Calculated properties

AgCo2Zn9 (space group P4/mmm, #123), neutral Ag-on-Co antisite (Ag_Co), relative to the pure elements, supercell of 48 atoms by PET-OMat-S (machine-learned potential) => formation enthalpy 0.29 eV
Al3Pd4Y (space group R-3m, #166), neutral Pd vacancy defect (Vac_Pd) (14-fold site), relative to the pure elements, supercell of 32 atoms by r2SCAN+SOC (remark: doubtful: it includes the strain energy of another functional's geometry) => formation enthalpy 1.98 eV